Simulation summary

Zr(NMe2)4 adsorbed on hydroxylated monoclinic ZrO2(-111), with 4.5 bridging OH per nm² (coverage 0.75 × 10¹⁴ cm⁻², molecular state) was studied in r2SCAN+rVV10 (remark: a bond of the surface opens), where its net Bader charge on the adsorbate equals 0.07 e and its vacuum level shift on adsorption equals -0.36 eV.

TaNiAs (space group Pnma, no. 62) (r²SCAN geometry, b < a < c setting) was studied in LAK + Boltzmann transport with a constant mean free path (remark: the same calculation in r2SCAN missed its lab check; a component's sign depends on the scattering that is assumed), where its ordinary weak-field Hall coefficient at 295 K (negative if electron-like) (field along a) equals 15.7 ×10⁻¹⁰ m³/C, its ordinary weak-field Hall coefficient at 295 K (negative if electron-like) (field along b) equals 54.2 ×10⁻¹⁰ m³/C, its ordinary weak-field Hall coefficient at 295 K (negative if electron-like) (field along c) equals 4.96 ×10⁻¹⁰ m³/C and its ordinary weak-field Hall coefficient at 295 K (negative if electron-like) (averaged over directions) equals 24.9 ×10⁻¹⁰ m³/C.

Within r2SCAN, wurtzite AlN with Hf on 18.8% of the cation sites and compensating vacancies on 6.25% of the cation sites (stress-free, one quasi-random Al36Hf9N48 cell, uniform polarization reversal through the layered hexagonal structure) (remark: the same calculation in r2SCAN+rVV10 missed its lab check; real films switch at far lower fields) is found to have an intrinsic coercive field from the path's steepest slope (forward) of 14.3 MV/cm and an intrinsic coercive field from the path's steepest slope (backward) of 16.1 MV/cm.

the reactant complex of the gas-phase oxidative addition CuCl + CH3CH2I → Cu(C2H5)ClI (singlet) was studied in ωB97X-D3(BJ), where its entropy at 298 K and 1 bar relative to the separated reactants equals -132.4 J/(mol K) and its total Hirshfeld charge on the first reactant's atoms equals -0.25 e.

Within HSE06 on r2SCAN geometries, an O atom (bonded to 1 In, 2 Ga and 1 Zn; 2.94 Å from the defect) at an O vacancy holding one H (charge -1; as H on metal; the missing O was bonded to 2 In, 1 Ga and 1 Zn; nearest metals Zn at 1.9 Å, Ga at 2.0 Å, In at 2.1 Å, In at 2.4 Å and Ga at 3.4 Å) in amorphous In-Ga-Zn-O (In:Ga:Zn = 3:1:2) (remark: such values missed their lab check; a learned potential made the glass; it may ionize in a larger cell; metals trap two of the electrons, and in HSE06 such forms are almost never as stable as charge +1) is found to have a quadrupole coupling C_Q of ¹⁷O of 2.64 MHz.

the gas-phase dissociation Al(NCO)2 → Al(NCO) + NCO was studied in CCSD(T)//ωB97X-D3(BJ) (remark: not checked against measurements), where its bond dissociation energy at 0 K equals 3.21 eV.

the elementary step CF₂* + * → CF* + F* on Ru(0001) was studied in rev-vdW-DF2 (remark: this method missed its lab check), where its activation barrier from the adsorbed reactant equals 0.08 eV.

Within ωB97X-D3(BJ), the transition state of the gas-phase reaction Ru(C2H5)Cp(CO) + cyclo[NHSiH2NHSiH2] → RuH(cyclo[NSiH2NHSiH2])(C2H5)Cp(CO) (singlet path; second reactant: a molecular model of a silazane ring of two Si; surface modeled: silicon nitride) is found to have a magnitude of the imaginary frequency of 890 cm-1 and a total Hirshfeld charge on the first reactant's atoms of 0.27 e.

atomic Si adsorbed on Ni/Si-terminated NiSi(111) precovered with 2.6 Si per nm² (surface cell area 1.54 nm²) was studied in rev-vdW-DF2 (remark: this method missed its lab check on clean surfaces; the clean surface's cell may differ in width), where its change in adsorption energy from the clean surface (positive if weaker) equals 0.84 eV.

Within HSE06 on r2SCAN+rVV10 geometries, a 3-layer stack of H-MoTe2 in AbA BcB CbC stacking (sites lettered from the bottom, anions in capitals) (remark: not checked against measurements) is found to have a valence band maximum relative to the vacuum above (at K) of -5.166 eV, a share of the valence band maximum on layer 1 from the bottom of 0.00 %, a share of the valence band maximum on layer 2 from the bottom of 50 %, a share of the valence band maximum on layer 3 from the bottom of 50 %, a conduction band minimum relative to the vacuum above (at 0.60 of the way from Γ to K) of -3.780 eV and a share of the conduction band minimum on layer 1 from the bottom of 28 %.

Chromium at the aluminum position (Cr_Al) in zinc-blende AlAs was studied in DD-RSH-CAM, where its distance from the Cr atom to its nearest neighbour, As (charge +1) equals 2.50 Å, its displacement of the Cr atom from the lattice site (charge +1) equals 0.10 Å, its distance from the Cr atom to its nearest neighbour, As (charge 0) equals 2.49 Å, its displacement of the Cr atom from the lattice site (charge 0) equals 0.08 Å, its distance from the Cr atom to its nearest neighbour, As (charge -1) equals 2.51 Å and its displacement of the Cr atom from the lattice site (charge -1) equals 0.01 Å.

Within HSE06 on r2SCAN geometries, an O atom (bonded to 3 In and 1 Ga at 1.91 to 2.47 Å) in amorphous In-Ga-Zn-O (In:Ga:Zn = 4:1:1) (no defects, quench #2) (remark: such values missed their lab check; a learned potential made the glass; the sign means little, as η is near 1) is found to have a quadrupole coupling C_Q of ¹⁷O of 2.75 MHz.

Within scalar-relativistic r2SCAN, an isolated pair of neutral Be and Os atoms (lowest electronic state found) is found to have a highest occupied orbital energy (0.15 Å apart) of -6.47 eV, a highest occupied orbital energy (0.2 Å apart) of -6.54 eV, a highest occupied orbital energy (0.25 Å apart) of -6.71 eV, a highest occupied orbital energy (0.3 Å apart) of -6.95 eV, a highest occupied orbital energy (0.35 Å apart) of -6.54 eV and a highest occupied orbital energy (0.4 Å apart) of -5.81 eV.

Within rev-vdW-DF2//r2SCAN+rVV10, the etch step F2(g) → F (on a further Ge) + F (on a further Si), with the surface's Ge-Si parted (the first reaction of F2 near the Si-Ge back bond of (*Ge)SiF3; once the site has reacted with 2 F2) on Si₀.₅Ge₀.₅(100) 2×1 with a single F bonded to each dimer atom (at a site where one Ge atom starts bonded to Si at 2.36, Ge at 2.43, Ge at 2.44, Ge at 2.45 Å, 1.22 nm² cell) (remark: r2SCAN+rVV10 missed its lab check on barriers; another bond may react more easily; one random arrangement of the alloy; the saddle may be that of another motion) is found to have an activation barrier (from the adsorbed state) of 0.08 eV, a transition-state energy (relative to the separated reactants) of -0.02 eV, a reverse barrier of 7.15 eV and an overall barrier (largest rise from any state to a later one) of 0.08 eV.

the reaction Mo((CH3)3CN)2(N(CH3)2)2* → Mo((CH3)3CN)(N(CH3)2)2* + (CH3)3CN* on Mo(110) precovered with 3.4 N(CH3)2 per nm² (surface cell area 1.75 nm²) was studied in rev-vdW-DF2 (remark: this method missed its lab check on clean surfaces' barriers; it binds differently on the clean surface), where its energy of the transition state less that on the clean surface, both relative to the gas equals 4.85 eV.

Within r2SCAN, carbon at the oxygen position adjacent to potassium in an interstitial position (C_O–Kᵢ) in α-quartz SiO₂ (space group P3₂21, no. 154) (charge +1, C1 symmetry, local vibrational mode: the only one, an asymmetric Si-C-Si stretch, in a phonon gap) (remark: its lab check passed, but had no case like this) is found to have a harmonic wavenumber of 1024 cm-1.